Calculated properties

Compound  Space group  Method  Remark  Result  experiment
Na2PdCuH6  Fm-3m, no. 225  DFT (r2SCAN)  -  theoretical band-gap energy 0.00 eV  -
LuThSb2Te2  P4mm  r²SCAN+rVV10  -  heat of formation -1.20 eV/atom  -
K3OCl  Pnma  r²SCAN+rVV10  without LO-TO splitting  highest phonon wavenumber at q = 0 (without LO–TO splitting) 340 cm-1  -
Heusler Ni2ZrGa  Fm-3m  DFT (r2SCAN)  -  net spin moment 0.00 μ_B/atom  -
NaLi2Cl3  Cmc21, no. 36  DFT (r2SCAN)  -  max. k_t² 32.6 %; piezoelectric coefficient e33 along the direction of its maximum 0.68 C/m²; maximum effective transverse piezoelectric coefficient e31,f 0.93 C/m²; largest ratio of the squared effective piezoelectric coefficient e31,f to the absolute permittivity 12.5 GPa; k²_max (thickness-shear mode) 56.2 %  -
Pa5Si3  P63/mcm  r²SCAN, from the Fermi surface  -  directionally averaged Drude plasma energy 2.35 eV  -
Hf2WB2  P4/mbm, no. 127  PET-OMAD, quasi-harmonic to first order (on a structure that the potential relaxed and DFT didn't)  -  αL (directional avg., 300 K, ML potential) 6.0 ppm/°C; mean αL (ML potential, 300–1000 K) 6.7 ppm/°C; average Grüneisen parameter at room temperature from a machine-learning potential 1.36; linear thermal expansion coefficient along the a axis at room temperature from a machine-learning potential 5.2 ppm/°C; MLIP-predicted axial thermal expansion coefficient αb at room temperature 5.2 ppm/°C; axial thermal expansivity (1/c)(dc/dT) at room temperature from an ML potential 7.6 ppm/°C  -
2H-PbI2  -  DD-r²SCANH with spin-orbit coupling  -  theoretical band-gap energy 2.44 eV  band gap 2.55 eV (2H, series limit of Wannier exciton lines, optical absorption)
BiSn2Se3Br  Cm, no. 8  r²SCAN+rVV10  -  mean atomic volume 30.9 A^3/atom  -
Na2ZnSiO4  Pc, no. 7  hybrid DFT (HSE06)  -  theoretical band-gap energy 5.16 eV  -
LiRhGa2  Fm-3m  r²SCAN, for the best-conducting or the mean polarisation  above a zero of ε1 at 2.12 eV that is too damped to count  lowest plasmon energy ħω_p (highest-conductivity or averaged polarization) 13.76 eV  -
vacancy-ordered double perovskite Cs2TeI6  -  DFT (r2SCAN)  -  electronic contribution to the dielectric constant 5.22  -
MoSe  P63/m, no. 176  r²SCAN+rVV10  -  heat of formation -0.47 eV/atom  Mo6Se6 (phase not stated): formation enthalpy -478.4 kJ/mol (298 K, fluorine combustion calorimetry)
Mg2PtH2  I4/mmm  DFT (r2SCAN)  -  ρ_calc 6.65 g/cm³; energy above the convex hull of competing phases 190 meV per atom; cohesive energy per atom 3.09 eV/atom; density of states at the Fermi energy 0.22 per eV per atom  -
YCCl  C2/m  r²SCAN+rVV10  -  width of the transparency window above the lowest plasmon 0.00 eV; width of the energy window where the principal components of Re ε differ in sign 2.17 eV; CIELAB chroma 18; CIE L* 65; redness (a*) -2; CIE 1976 colour parameter b* 17  -
Ge2N3H  Cmc21, no. 36  hybrid DFT (HSE06)  -  theoretical band-gap energy 4.56 eV  -